Q: What does PET-OMAD-S (machine-learned potential) give for Hg3 S1 Te2 in Imm2?
A: The minimum optical phonon frequency ω_min at the Γ point (imaginary modes negative) is 15.29 1/cm.